Calculated properties

1. bare (100) face of TiN, Si atom (bonded to 4 O, and to N of the surface) of intact adsorbed Si(OEt)4, surface coverage 0.86 nm⁻²: RPBE ΔSCF on r2SCAN+rVV10 geometries (remark: not checked against measurements; the hole is probably overscreened in this small cell) core-level Si 2p3/2 binding-energy shift (relative to Si bonded to 4 O in gaseous Si(OEt)4, after adding the adsorbate-free surface's work function) -1.77 eV
2. clean monoclinic HfO₂(001) slab, Si atom (in H7NSi3; bonded to 3 H and N) of reacted trisilylamine (split into H8NSi3 (on Hf and O) and H (on Hf)), surface coverage 0.95 nm⁻²: r2SCAN ΔSCF on r2SCAN+rVV10 geometries (remark: not checked against measurements; the surface is metastable, as it has a lower form; other products may be lower) Si 2p3/2 XPS chemical shift vs. the Si atom bonded to 3 H and N in the free SiH₃(NSi₂H₆) molecule -0.79 eV, Si 2p3/2 initial-state shift with respect to Si bound to 3 H and N in the gas-phase SiH₃(NSi₂H₆) molecule 0.24 eV, screening (final-state) component of the Si 2p3/2 XPS shift relative to Si bonded to 3 H and N in free SiH₃(NSi₂H₆) molecules -1.03 eV
3. bare Si₀.₅Ge₀.₅(100) in the p(2×2) buckled-dimer reconstruction, Si atom (in SiH3; bonded to 3 H, and to Si of the surface) of reacted Si2H6 (split into SiH3 (on Si) and SiH3 (on Ge)), surface coverage 0.82 nm⁻²: r2SCAN ΔSCF on r2SCAN+rVV10 geometries (remark: not checked against measurements; one random arrangement of the alloy; other products may be lower) Si 2p3/2 core-level shift with respect to Si bound to 3 H and another Si in gaseous Si₂H₆ -1.78 eV, initial-state Si 2p3/2 CLS vs. Si with 3 H and one Si as nearest neighbors in Si₂H₆ vapor 0.24 eV, relaxation contribution to the Si 2p3/2 chemical shift, referenced to silicon bonded to 3 H and one Si in the free Si₂H₆ molecule -2.02 eV
4. hydroxylated hexagonal La₂O₃(0001) (10.0 OH/nm²), Si atom (in Cl5Si2; bonded to 3 Cl and Si, and to O of the surface) of the adsorbed product of the step O-H* + Si2Cl6 → O-Si(SiCl3)Cl2* + HCl (SiCl3 = trichlorosilyl), surface coverage 0.83 nm⁻²: r2SCAN ΔSCF on r2SCAN+rVV10 geometries (remark: not checked against measurements; one of several forms of this termination; the surface is metastable, as it has a lower form; the product may have lower forms; a little less sure, as it converged slowly) Si 2p3/2 core-level shift with respect to Si bound to 3 Cl and another Si in gaseous Si₂Cl₆ -3.09 eV, relaxation contribution to the Si 2p3/2 chemical shift, referenced to silicon bonded to 3 Cl and one Si in the free Si₂Cl₆ molecule -1.06 eV
5. Ru(0001)-(1×1)-H with H in all fcc hollows, Si atom (bonded to H and N, and to 3 Ru of the surface) of intact adsorbed SiH3(NEt2), surface coverage 0.99 nm⁻²: RPBE ΔSCF on r2SCAN+rVV10 geometries (remark: not checked against measurements) core-level Si 2p3/2 binding-energy shift (relative to Si bonded to 3 H and N in gaseous SiH3(NEt2), after adding the adsorbate-free surface's work function) -1.26 eV
6. clean Pd(111), Si atom (in H6NSi3; bonded to 2 H and N, and to 3 Pd of the surface; one of 3 alike) of reacted trisilylamine (split into H6NSi3 (on Pd) and 3 × H (on Pd)), surface coverage 0.95 nm⁻²: PBEsol ΔSCF on r2SCAN+rVV10 geometries (remark: not checked against measurements; other products may be lower) vacuum-referenced Si 2p3/2 BE shift (adsorbate-free substrate's work function added) from the gas-phase SiH₃(NSi₂H₆) value for Si with bonds to 3 H and N -1.52 eV
7. low quartz SiO₂(101̄0) with 7.6 vicinal hydroxyls per nm², Si atom (in C5H16NSi, which has no bond to the surface; bonded to N and 3 C) of reacted SiMe3(NMe2) (turned into C5H16NSi (with H from the slab, with no bond to the surface)), surface coverage 0.76 nm⁻²: r2SCAN ΔSCF on r2SCAN+rVV10 geometries (remark: not checked against measurements; other products may be lower) binding-energy shift ΔE_B of the Si 2p3/2 level from that of Si bound to N and 3 C in gaseous (CH3)3SiN(CH3)2 1.43 eV, ΔE_B^IS(Si 2p3/2) with respect to Si bound to N and 3 C in gaseous DMATMS 2.07 eV, final-state relaxation contribution to the Si 2p3/2 core-level binding-energy shift vs. gaseous SiMe3(NMe2) (Si bonded to N and 3 C) -0.64 eV
8. β-Si₃N₄(0001) termination carrying 6.0 NH₂ + 6.0 NH per nm², Si atom (in Cl4H3N2Si2; bonded to 3 Cl and Si) of the adsorbed product of the step N-Si(SiCl3)Cl2* + N2H4 → N-Si(SiCl3)Cl(NHNH2)* + HCl (earlier: Si2Cl6 binds at N-H and loses Cl as HCl; SiCl3 = trichlorosilyl), surface coverage 0.67 nm⁻²: r2SCAN ΔSCF on r2SCAN+rVV10 geometries (remark: not checked against measurements; the product may have lower forms) Si 2p3/2 core-level shift with respect to Si bound to 3 Cl and another Si in gaseous Si₂Cl₆ -1.93 eV, initial-state Si 2p3/2 CLS vs. Si with 3 Cl and one Si as nearest neighbors in Si₂Cl₆ vapor -1.09 eV, relaxation contribution to the Si 2p3/2 chemical shift, referenced to silicon bonded to 3 Cl and one Si in the free Si₂Cl₆ molecule -0.84 eV